With r²SCAN, we obtain for the Ca-Zn-Ga compound Ca$_{8}$ZnGa$_{2}$ (C2/m) an elastic constant (C11) of 42.1 GPa, an elastic constant (C12) of 16.9 GPa, an elastic constant (C13) of 12.3 GPa, an elastic constant (C22) of 54.5 GPa, an elastic constant (C23) of 20.4 GPa and an elastic constant (C33) of 45.5 GPa.
Calculations on the potassium scandium neptunium selenide K$_{2}$Sc$_{2}$NpSe$_{6}$ (C2/m) with r2SCAN+rVV10 yield a magnetic moment of 0.00 μB per atom.
With r²SCAN, we obtain for La4Sn2Si (C2/m) an electrons per atom (filled shells, La 5d) of 2.1, a band centre from the Fermi level (filled shells, La 5d) of -1.64 eV, an electrons per atom (filled shells, La 4f) of 0.1, a band centre from the Fermi level (filled shells, La 4f) of -1.18 eV, an electrons per atom (filled shells, Sn 5s) of 1.4 and a band centre from the Fermi level (filled shells, Sn 5s) of -7.01 eV.
With r2SCAN+rVV10, we obtain for C$_{14}$H$_{13}$CuN$_{5}$O$_{2}$ (P-1) an energy above hull of 284 meV/atom, a cohesive energy of 4.96 eV/atom and a density of 1.77 g/cm³.
With r²SCAN, we obtain for the Pt-Ga-Sn compound Pt$_{9}$GaSn$_{2}$ (P4/mmm) a calculated band gap of 0.00 eV.
With r²SCAN, we obtain for the cesium cobalt plutonium oxide Cs$_{2}$CoPu$_{3}$O$_{12}$ (R-3m) a nearest neighbours (Pu–O) of 1.87 Å, a nearest neighbours (Co–O) of 2.01 Å and a nearest neighbours (Cs–O) of 3.24 Å.
Calculations on SrAl$_{3}$CmO$_{7}$ (Cmm2) with r²SCAN yield a field gradient Vzz (Sr) of -7.10 ×10²¹ V/m², a field gradient's asymmetry (Sr) of 0.24, a quadrupole coupling size (Sr) of 52.4 MHz and a highest NQR line (Sr) of 8.69 MHz.
With r²SCAN, we obtain for Cs2MgMnH6 (P-3m1) a mean Bader charge (Cs) of 0.79 e, a mean Bader charge (Mg) of 1.63 e, a mean Bader charge (Mn) of 0.64 e and a mean Bader charge (H) of -0.64 e.
Calculations on the sodium titanium sulfide Na$_{4}$TiS$_{4}$ (P-42$_{1}$c) with r²SCAN yield an energy above hull of 15 meV/atom, a cohesive energy of 3.76 eV/atom and a density of 2.16 g/cm³.
Calculations on KO$_{6}$SV (P2$_{1}$2$_{1}$2$_{1}$) with r²SCAN yield a volume of 13.9 Å³ per atom.
Calculations on the ruthenium platinum phosphide RuPtP (Pnma) with r²SCAN yield a resistivity times mean free path along worst axis of 16.7 ×10⁻¹⁶ Ω m².
With r²SCAN, we obtain for the lanthanum gallium silicide La$_{2}$Ga$_{2}$Si (Cmcm) an electrons per atom (filled shells, La 5d) of 2.1, a band centre from the Fermi level (filled shells, La 5d) of -1.79 eV, an electrons per atom (filled shells, La 4f) of 0.1, a band centre from the Fermi level (filled shells, La 4f) of -1.51 eV, an electrons per atom (filled shells, Ga 4s) of 1.0 and a band centre from the Fermi level (filled shells, Ga 4s) of -6.69 eV.
Calculations on the Y-Pt-Bi compound Y$_{5}$Pt$_{2}$Bi (I4/mcm) with r²SCAN yield a colour CIELAB (L*) of 70, a colour CIELAB (a*) of 9, a colour CIELAB (b*) of 5 and a colour CIELAB (C*) of 10.
With r²SCAN, we obtain for NS$_{2}$SeY$_{4}$ (P2/m) a field gradient Vzz (N) of -0.66 ×10²¹ V/m², a field gradient's asymmetry (N) of 0.17, a quadrupole coupling size (N) of 0.324 MHz, a highest NQR line (N) of 0.257 MHz, a field gradient Vzz (Se) of 3.64 ×10²¹ V/m² and a field gradient's asymmetry (Se) of 0.74.
With r²SCAN, we obtain for the Ti-V-Cu-Zn compound TiVCu$_{4}$Zn$_{2}$ (P4/mmm) a plasma frequency of 2.24 eV, a rms Fermi velocity of 2.42 ×10⁵ m/s, a resistivity times mean free path of 25.5 ×10⁻¹⁶ Ω m², a lowest plasma frequency of 2.22 eV, a highest plasma frequency of 2.25 eV and a resistivity times mean free path along best axis of 25.3 ×10⁻¹⁶ Ω m².
With r2SCAN+rVV10, we obtain for the rubidium copper chloride Rb$_{3}$CuCl$_{4}$ (Pmn2$_{1}$) a field gradient Vzz (Cu) of 12.5 ×10²¹ V/m², a field gradient's asymmetry (Cu) of 0.06, a quadrupole coupling size (Cu) of 66.7 MHz and a highest NQR line (Cu) of 33.4 MHz.